Simulation summary

compound  system  theory  remark  saddle-point energy with respect to the gaseous reactant [eV]
the reaction Ru(Me-amd)2(CO)2* → Ru(Me-amd)(CO)2* + Me-amd* on Ru(10-15) precovered with 5.9 CO per nm²  1.69 nm² cell, Me-amd: N,N'-dimethylacetamidinate  RPBE//rev-vdW-DF2  any barrier to entering the layer is left out  0.72
HCOOH* dissociation to COOH* and H* on the Ir(211) surface at a Cp precoverage of 1.6 nm⁻²  in-plane cell area 1.82 nm²  r²SCAN+rVV10//rev-vdW-DF2  the same calculation in rev-vdW-DF2 missed its lab check on clean surfaces' barriers; any barrier to entering the layer is left out  -1.17
reaction MoH2Cp2* → MoH2(Cp)* + (Cp)* on Mo(110) precovered with 11.4 NH per nm²  in-plane cell area 1.75 nm²  optB88-vdW//rev-vdW-DF2  the same calculation in rev-vdW-DF2 missed its lab check on clean surfaces' barriers  0.96